Crystal & Case & Theory & Remark & Result \\
\hline
free-standing wurtzite (P6_3mc) AlN(0001) slab with 6 cation layers & 2×2 cell (33 Å²), adsorbed ion pairs at 3 per cell, Cl⁻ on the positive face, H⁺ on the negative face & LDA on r²SCAN+rVV10 geometries & not checked against measurements; sensitive to the arrangement of H & vacuum level at the polarization's positive face minus that at its negative face 4.28 eV \\
TiCp(NH)Cl3 adsorbed on N/Ti-terminated TiN(100) & - & optB88-vdW//rev-vdW-DF2 & the same calculation in rev-vdW-DF2 missed its lab check & formation energy (against Ti(s), CH4(g), HCl(g), NH3(g) and H2(g)) -2.45 eV \\
gas-phase reaction [Al(vinyl)3]2 → 2 Al(vinyl)3 & - & PBE0-D3(BJ) & not checked against measurements & dissociation enthalpy at 298 K 111.4 kJ/mol; reaction entropy at 298 K and 1 bar 172 J/(mol K) \\
amorphous SiO2 with 4.1 OH per nm² & H2 adsorbed on a full inhibitor layer of trimethoxy(phenyl)silane (bound by SiPh(OMe)3 + H* → SiC8H11O2* + CH4O; 2.1 per nm²), 1.45 nm² cell, gas at 10 Pa & transition-state theory on HSE06-D3(BJ)//r²SCAN+rVV10 & r2SCAN+rVV10 missed its lab check on layers' densities and losses; one patch of a glass that a learned potential made; the slab has a lower form & log10 of the equilibrium fractional coverage by the intact molecule, ignoring reactions (250 °C) -7.0 \\